r2SCAN with HSE06 band edges predicts that Al on the La site (AlLa) in La4Al2O9 [P21/c] (site 4e at 0.47 0.58 0.19) (remark: further charges may be stable) has an E(0/-) - E_VBM of 5.36 eV, an E_CBM - E(0/-) of 0.36 eV, an E(-/2-) - E_VBM of 5.56 eV and an E_CBM - E(-/2-) of 0.16 eV. HSE06 predicts that a Zn vacancy (VZn) in ZnSe (remark: further charges may be stable) has an E(2+/0) - E_VBM of 0.39 eV, an E_CBM - E(2+/0) of 2.03 eV, an E(0/-) - E_VBM of 0.64 eV, an E_CBM - E(0/-) of 1.78 eV, an E(-/2-) - E_VBM of 0.72 eV and an E_CBM - E(-/2-) of 1.69 eV. DD-RSH-CAM gives an O vacancy (VO) in Ba2Hf3O8 [C2/m] (site 8j at 0.09 0.22 0.89) an E(-/2-) - E_VBM of 7.10 eV and an E_CBM - E(-/2-) of 0.16 eV. DD-RSH-CAM predicts that Mg on the Sn site (MgSn) in beta-NaFeO2-type MgSnN2 has an E(-/2-) - E_VBM of 1.81 eV and an E_CBM - E(-/2-) of 0.90 eV.